{"compound": "ScFe", "space_group": "Pm-3m", "method": "LDA", "magnetization M [μB/atom]": 0.27}